Computed values

| formula | system | theory | remark | mean bond length of F bound to 1 cation (at the face with the lower vacuum level) [Å] | mean Bader charge of F bound to 1 cation (at the face with the lower vacuum level) [e] | average bond length d$_{avg}$ of F coordinated to 2 metal atoms at the surface with lower E$_{vac}$ [Å] | mean Bader charge on F atoms coordinated by 2 cations on the lower-vacuum-level face [e] | average bond length d$_{avg}$ of O coordinated to 3 metal atoms at the surface with lower E$_{vac}$ [Å] | mean Bader charge on O atoms coordinated by 3 cations on the lower-vacuum-level face [e] |
|---|---|---|---|---|---|---|---|---|---|
| substrate-free Hf$_{0.5}$Zr$_{0.5}$O$_{2}$ film 5 cation layers thick, cut parallel to the (111) plane of the monoclinic P21/c crystal | layer-by-layer Hf/Zr alternation, 2 O per surface exchanged for F (2 F per O) in a 49 Å² cell | r2SCAN+rVV10 | not checked against measurements | 1.91 | -0.69 | 2.14 | -0.75 | 2.12 | -1.30 |